DFT results

Q: What does PBEsol give for Ge replacing As (site 1 of 2) in ordered Ta0.5Nb0.5As0.5P0.5 (Cc, #9) (substituted fraction x = 1/8)?
A: The computed HOMO-LUMO gap is 0.000 eV.

Q: What does PBEsol give for an ultrathin sheet of ordered Hf0.5Ti0.5SeTe (Cm, #8) (layer count 1)?
A: The computed band gap is 0.00 eV.

Q: What does r²SCAN+D3(BJ) give for the (0001) surface of Sc3S2 (R-3c) (11.7 Å film)?
A: The work function φ is 4.09 eV.

Q: What does r²SCAN+SOC give for TaW4N5 (Cm)?
A: The N(E) within ~0.4 eV of EF is 0.462 states/eV per atom.

Task: estimate the PET-OMAD-S (machine-learned potential) result for In3Ga3NP4As (P1, #1).
Answer: vL (polycrystal) 5.034 km s⁻¹, transverse wave speed cT in a polycrystalline solid 2.761 km s⁻¹ and Debye temperature from elastic constants 331.0 K

Experiment gives KF (Fm-3m) an ionisation energy of 10.44 eV (photoelectric threshold).
Q: What does LDA give for the (110) surface of potassium fluoride (Pm-3m, #221) (6.7-Å-thick slab)?
A: The VBM depth below vacuum is 5.78 eV.

Q: What does r²SCAN+rVV10 give for a sheet of FePd2O6?
A: The N(E) within ~0.4 eV of EF is 0.321 states/eV per atom, the degree of spin polarisation around EF is 90.13 % and the largest single-site spin moment (m_max) is 3.437 μ_B.

Q: What does r2SCAN give for LaPdAuSn2 (P4/nmm, #129)?
A: The heat of formation is -0.80 eV atom⁻¹.